Simulation summary

1. InGaAl2AsSb3 (space group Pm): PBEsol G$_{H}$ 26.96 GPa, Young's modulus (Voigt–Reuss–Hill average) 69.10 GPa, Γ-point frequency of the computational cell's topmost phonon branch 319.4 cm⁻¹, excess enthalpy over a mechanical mixture of Pm Ga$_{2}$Al$_{2}$AsSb$_{3}$ and Pm In$_{2}$Al$_{2}$AsSb$_{3}$ 4.488 meV atom⁻¹, polycrystalline Poisson's ratio ν (Hill average) 0.281, Vickers hardness H$_{V}$ from an empirical formula 4.071 GPa
2. SiGe$_{5}$N$_{8}$ (space group I-4): MACE-MPA-0 (machine-learned potential) G$_{H}$ 95.35 GPa, Young's modulus (Voigt–Reuss–Hill average) 244.6 GPa, elastic stiffness c11 268.5 GPa, elastic stiffness c12 149.9 GPa, elastic stiffness c13 145.7 GPa, elastic stiffness c33 267.3 GPa
3. Al$_{2}$SeS, freestanding sheet: r2SCAN ionization energy 6.25 eV
4. BiIn2SbTe6 (space group Cm), Pb substituting for In (site 2 of 2), 1 in 6: PBE+D3(BJ) lattice parameter a 7.468 angstrom, lattice parameter b 4.313 angstrom, cell parameter along the c axis 19.70 angstrom, mean dopant–neighbour distance over the 6 closest atoms 3.149 angstrom, volumetric strain based on volume per atom 0.334 %
5. cadmium metagermanate (CdGeO$_{3}$) (space group R-3c), Sb$_\text{Ge}$, site fraction 1/8: LAK (remark: doubtful: it includes the strain energy of another functional's geometry) substitution energy E$_{sub}$ 1.61 eV
6. AgCuHgI$_{4}$ (space group P222), In$_\text{Hg}$, site fraction 1/4: PBEsol (remark: doubtful) M$_{tot}$ per cell 0.499 Bohr magnetons, highest spin magnetic moment among all atomic sites 0.115 Bohr magnetons
7. Zr$_{3}$TaC$_{4}$ (space group Pm-3m): LDA (remark: doubtful: it includes the strain energy of another functional's geometry) excess enthalpy over a mechanical mixture of Fm-3m ZrC and Fm-3m TaC -16.34 meV atom⁻¹
8. fluorite-type nickel disilicide(111), t$_{film}$ = 12.6 Å: WC (remark: doubtful: it includes the strain energy of another functional's geometry) surface energy γ 1.18 J m-2
9. In$_{3}$GaAlPAs$_{4}$ (space group Cm): r2SCANh theoretical energy gap 1.19 eV
10. TaSiAs (space group P4/nmm), (100) surface, 5.2 Å film: PBE electronic density of states near the Fermi level (within about 0.2 eV) 0.779 states/eV per atom
11. WMoSi4 (space group P-1): rVV10 electronic density of states near the Fermi level (within about 0.4 eV) 0.133 states/eV per atom
12. Ti$_{3}$MnO$_{8}$ (space group P6$_{3}$mc), Mn$_\text{Ti}^{0}$, simulation box of 24 atoms: mBJ M$_{tot}$ per cell 9 Bohr magnetons, highest spin magnetic moment among all atomic sites 2.680 Bohr magnetons
13. NaLiAl$_{2}$O$_{4}$(010) (space group C2/m), t$_{film}$ = 7.1 Å: PBE ionization energy 5.23 eV
14. GePb$_{3}$C$_{3}$Sn (space group Cm): PET-OMAD-S (machine-learned potential) G$_{H}$ 41.60 GPa, Young's modulus (Voigt–Reuss–Hill average) 106.2 GPa, Γ-point frequency of the computational cell's topmost phonon branch 546.1 cm⁻¹
15. SnSSe (space group P3m1), freestanding sheet, layer count 5: optB88-vdW cleavage energy E$_{cl}$ 0.37 J m-2
16. TiMoN$_{2}$ (space group P-6m2), Sn$_\text{Ti}$, site fraction 1/9: PBEsol substitution energy E$_{sub}$ 5.65 eV
17. iron (Fe) (space group I4/mmm): PBE electronic density of states near the Fermi level (within about 0.4 eV) 1.273 states/eV per atom, highest spin magnetic moment among all atomic sites 1.586 Bohr magnetons; vs expt.: Fe (γ (fcc), Fm-3m): ordered moment = 0.7 μB (for Fe, approximate, metastable γ-Fe at low temperature)
18. TaSnS$_{4}$ (space group P2/m), freestanding sheet, 1 ML: LDA WF 5.81 eV
19. 4H hexagonal silver(0001), t$_{film}$ = 11.7 Å: r2SCAN ⟨d$_{NN}$⟩ 2.895 angstrom, geometric slab thickness excluding atomic radii 9.441 angstrom, shortest interatomic distance 2.893 angstrom
20. NbZrO$_{4}$ (space group P-4m2), In$_\text{Nb}$, -2.4% biaxial strain in the (001) plane, 1/4 doping: PBEsol lattice parameter a 3.473 angstrom, cell parameter along the c axis 5.258 angstrom, mean dopant–neighbour distance over the 8 closest atoms 2.287 angstrom, volumetric strain based on volume per atom 2.487 %
21. tantalum nitride (TaN) (space group P6$_{3}$/mmc), V$_\text{N}^{0}$, simulation box of 36 atoms: r2SCAN average nearest-neighbor outward relaxation at the defect site -0.009 angstrom, largest host-atom relaxation distance 0.043 angstrom
22. WTiSi$_{2}$ (space group P-6m2), Mn$_\text{W}$, site fraction 1/9: r2SCAN (remark: doubtful: it includes the strain energy of another functional's geometry) substitution energy E$_{sub}$ -0.01 eV
23. KFe$_{2}$As$_{2}$(101) (space group I4/mmm), t$_{film}$ = 3.6 Å: PBEsol electronic density of states near the Fermi level (within about 0.2 eV) 0.630 states/eV per atom, spin polarization ratio near the Fermi energy -73.84 %, highest spin magnetic moment among all atomic sites 2.070 Bohr magnetons
24. calcite-type aluminum orthoborate (space group R-3c), Si$_\text{Al}$, site fraction 1/8: PBE theoretical maximum gap around the Fermi energy 4.161 eV, theoretical HOMO-LUMO gap 0.316 eV
25. ScBi$_{2}$FeO$_{6}$ (space group R3), O$_\text{i}^{0}$, 30-atom simulation cell, with respect to the elemental phases: r2SCAN+rVV10 (remark: not the ground state; doubtful: it includes the strain energy of another functional's geometry) formation energy E$_{f}$ 1.79 eV
26. PtCuAl$_{3}$ (space group P3m1), V$_\text{Al}^{0}$ (next to 6 Al, 3 Cu and 2 Pt), (0001)-oriented, in-plane biaxial strain of +2%, supercell size 45 atoms: PBE (remark: doubtful) electronic density of states near the Fermi level (within about 0.4 eV) 0.195 states/eV per atom
27. SiGe5 (space group I-4m2), (100) surface, 4.0 Å film, hydrogen-capped: PBE theoretical energy gap 1.96 eV
28. fcc calcium(110), t$_{film}$ = 13.5 Å: PBE surface energy γ 0.53 J m-2
29. Bi$_{2}$InSbTe$_{6}$ (space group Cm): r2SCAN+D3(BJ) electron effective mass 0.24 m_e
30. ThNi$_{2}$Ge$_{2}$ (space group I4/mmm), Ga$_\text{Ge}$, +0.75% biaxial strain in the (001) plane (indexed on the ordered cell), 1 in 10: PBEsol electronic density of states near the Fermi level (within about 0.4 eV) 0.702 states/eV per atom
31. antimony trisulfide (Sb$_{2}$S$_{3}$) (space group C2/m), freestanding sheet, layer count 2: PBE+D3(BJ) theoretical energy gap 1.07 eV; vs expt.: bulk Sb2S3 (Pnma): band gap = 1.7 eV (0 K)
32. bismuth selenoiodide (BiSeI) (space group Pnma), (010)-oriented surface, t$_{film}$ = 6.3 Å: PBEsol theoretical energy gap 1.20 eV; vs expt.: bulk BiSeI (SbSI type, Pnma): band gap = 1.32 eV